Calculated properties

| Crystal | Space group | Theory | Remark | Electron band mass [mₑ] |
|---|---|---|---|---|
| magnesium tungsten sulfide MgWS4 | P2/c | HSE06 | - | 0.32 |
| Si2STe3 | Cm | optB86b-vdW | - | 0.54 |
| AlAsIn2P2 | P3m1 | PBEsol | - | 0.07 |
| magnesium zinc mercury chloride MgZnHgCl6 | Cm | LDA | - | 0.89 |
| Rb2MgICl3 | Immm | r2SCAN+D3(BJ)-ATM | - | 0.40 |
| BaCu2S3SeTi | P1 | r2SCAN | doubtful | 1.32 |
| Cd4STe5Zn2 | P3m1 | AM05 | doubtful: the gap is so narrow that the bands may be inverted | 0.07 |
| CaMnSiCO6 | R3 | r2SCAN | - | 0.65 |
| ordered Ga0.75Al0.25As0.25Sb0.25P0.5 | Pmm2 | HISS+SOC | doubtful | 0.24 |
| lithium barium silver antimonide LiBa2AgSb2 | P-6m2 | mBJ | - | 0.37 |
| CdSeTe2Zn2 | I-4m2 | TASK | - | 0.14 |
| ordered CaMg0.5Cd0.5O2 | Cmmm | r2SCAN | - | 0.29 |